the reaction MoO(C2H5)F3* → MoO(C2H4)F3* + H* on Mo(110) | harmonic transition-state theory on RPBE//rev-vdW-DF2 | log10 of the forward rate constant in s⁻¹ (200 °C) 5.1 | log10 of the forward rate constant in s⁻¹ (300 °C) 6.5 | log10 of the forward rate constant in s⁻¹ (400 °C) 7.4 | log10 of the backward rate constant in s⁻¹ (300 °C, per site at unit coverages) 1.9
reaction Ru(dmpd)2* → Ru(dmpd)* + dmpd* on Ru(10-11), dmpd: 2,4-dimethylpentadienyl | harmonic transition-state theory on RPBE//rev-vdW-DF2 (remark: the path may rise further; only an estimate, as no saddle converged; the reactant is unbound in this method, so this means little) | log10 of the forward rate constant in s⁻¹ (200 °C) 4.2 | log10 of the forward rate constant in s⁻¹ (300 °C) 5.6 | log10 of the forward rate constant in s⁻¹ (400 °C) 6.6